Calculations on the gas-phase reaction e + FeF(CO)2 → CO⁺ + FeF(CO) + 2e with B2GP-PLYP-D3(BJ)//ωB97X-D3(BJ) (remark: not checked against measurements; a ground state's spin is unsure; spin-contaminated) yield a thermochemical threshold energy at 0 K of 14.36 eV.
Calculations on dissociative ionization of gas-phase WF3Cl2 by electron impact to give WF2Cl2⁺ + F + 2e⁻ with ωB97M-V//ωB97X-D3(BJ) (remark: not checked against measurements) yield a thermochemical threshold energy at 0 K of 13.06 eV.
With B2GP-PLYP-D3(BJ)//ωB97X-D3(BJ), we obtain for the gas-phase dissociative electron attachment e⁻ + Sn(O)Me2 → Sn(O)Me⁻ + CH3 (remark: not checked against measurements) a thermochemical threshold energy at 0 K of 0.00 eV.
Calculations on the gas-phase dissociative ionization e⁻ + Ir(MeCp)2 → Ir(MeCp) + MeCp⁺ + 2 e⁻ with ωB97M-V//ωB97X-D3(BJ) (remark: not checked against measurements; a ground state's spin is unsure) yield a thermochemical threshold energy at 0 K of 12.64 eV.
With B2GP-PLYP-D3(BJ)//ωB97X-D3(BJ), we obtain for the gas-phase reaction e + GeH(SiH3) → SiH3⁺ + GeH + 2e (remark: not checked against measurements) a thermochemical threshold energy at 0 K of 10.43 eV.
Calculations on the gas-phase reaction e + Ta(SiCl3)Cl4 → SiCl3⁺ + TaCl4 + 2e with PBE0-D3(BJ)//ωB97X-D3(BJ) (remark: not checked against measurements) yield a thermochemical threshold energy at 0 K of 9.89 eV.
With B2GP-PLYP-D3(BJ)//ωB97X-D3(BJ), we obtain for the gas-phase dissociative electron attachment e⁻ + ZnMe(OSiH3) → ZnMe + SiH3O⁻ (remark: not checked against measurements) a thermochemical threshold energy at 0 K of 1.55 eV.
Calculations on the gas-phase dissociative electron attachment e⁻ + WOCl4(NCMe) → WCl4(NCMe)⁻ + O (NCMe: acetonitrile) with PBE0-D3(BJ)//ωB97X-D3(BJ) (remark: not checked against measurements) yield a thermochemical threshold energy at 0 K of 3.76 eV.
Calculations on the gas-phase dissociative ionization e⁻ + AlMe3(OMe2) → AlMe2(OMe2) + CH3⁺ + 2 e⁻ with ωB97M-V//ωB97X-D3(BJ) (remark: not checked against measurements) yield a thermochemical threshold energy at 0 K of 13.56 eV.
With r²SCAN-D4//ωB97X-D3(BJ), we obtain for dissociative ionization of gas-phase HfClBr3 by electron impact to give HfBr3⁺ + Cl + 2e⁻ (remark: not checked against measurements) a thermochemical threshold energy at 0 K of 12.81 eV.
With r²SCAN-D4//ωB97X-D3(BJ), we obtain for the gas-phase dissociative ionization e⁻ + MoCl(CO)5 → Mo(CO)5 + Cl⁺ + 2 e⁻ (remark: not checked against measurements) a thermochemical threshold energy at 0 K of 15.60 eV.
With ωB97M-V//ωB97X-D3(BJ), we obtain for dissociative attachment of a free electron to an isolated BeI molecule producing Be and I⁻ (remark: not checked against measurements) a thermochemical threshold energy at 0 K of -0.80 eV.
With CCSD(T)//ωB97X-D3(BJ), we obtain for the gas-phase ion-pair formation e⁻ + MeCN → CMe⁻ + N⁺ + e⁻ (parent molecule: acetonitrile) (remark: not checked against measurements) a thermochemical threshold energy at 0 K of 23.13 eV.
With r²SCAN-D4//ωB97X-D3(BJ), we obtain for dissociative ionization of gas-phase SbS2 by electron impact to give SbS⁺ + S + 2e⁻ (remark: not checked against measurements) a thermochemical threshold energy at 0 K of 10.53 eV.
With r²SCAN-D4//ωB97X-D3(BJ), we obtain for the gas-phase ion-pair formation e⁻ + n-C3F7OCF=CF2 → CF2CFOCF2CF2⁺ (rearranged) + CF3⁻ + e⁻ (parent molecule: perfluoro(propyl vinyl ether)) (remark: not checked against measurements) a thermochemical threshold energy at 0 K of 10.19 eV.
With r²SCAN-D4//ωB97X-D3(BJ), we obtain for gas-phase dissociative attachment (e + AlH(AsH3) → AsH3 + AlH⁻) (remark: not checked against measurements; the neutral has a lower form) a thermochemical threshold energy at 0 K of -0.16 eV.
With CCSD(T)//ωB97X-D3(BJ), we obtain for the gas-phase dissociative electron attachment e⁻ + WH2F2 → WHF2⁻ + H (remark: not checked against measurements; a ground state's spin is unsure) a thermochemical threshold energy at 0 K of 1.71 eV.
Calculations on the gas-phase dissociative ionization e⁻ + GeMe2(CF3) → GeMe(CF3) + CH3⁺ + 2 e⁻ with PBE0-D3(BJ)//ωB97X-D3(BJ) (remark: not checked against measurements) yield a thermochemical threshold energy at 0 K of 12.11 eV.
With PBE0-D3(BJ)//ωB97X-D3(BJ), we obtain for the gas-phase dissociative electron attachment e⁻ + InF2I → InFI⁻ + F (remark: not checked against measurements) a thermochemical threshold energy at 0 K of 1.10 eV.
With r²SCAN-D4//ωB97X-D3(BJ), we obtain for the gas-phase dissociative ionization e⁻ + NHSiMe3 → SiMe3 + NH⁺ + 2 e⁻ (parent molecule: trimethylsilylaminyl radical) (remark: not checked against measurements; a ground state's spin is unsure) a thermochemical threshold energy at 0 K of 17.47 eV.
With PBE0-D3(BJ)//ωB97X-D3(BJ), we obtain for ion-pair production in the gas phase (e + MnI(CO)5 → CO⁺ + MnI(CO)4⁻ + e) (remark: not checked against measurements) a thermochemical threshold energy at 0 K of 12.76 eV.
With CCSD(T)//ωB97X-D3(BJ), we obtain for dissociative ionization of gas-phase CCl2 by electron impact to give CCl⁺ + Cl + 2e⁻ a thermochemical threshold energy at 0 K of 12.05 eV.
Calculations on the gas-phase dissociative electron attachment e⁻ + ZrCl(OMe)2 → ZrCl(OMe) + OCH3⁻ with ωB97M-V//ωB97X-D3(BJ) (remark: not checked against measurements; a ground state's spin is unsure) yield a thermochemical threshold energy at 0 K of 3.74 eV.
Calculations on the gas-phase dissociative electron attachment e⁻ + Sn(acac)2 → Sn(acac) + acac⁻ (acac: acetylacetonato) with r²SCAN-D4//ωB97X-D3(BJ) (remark: not checked against measurements) yield a thermochemical threshold energy at 0 K of 0.84 eV.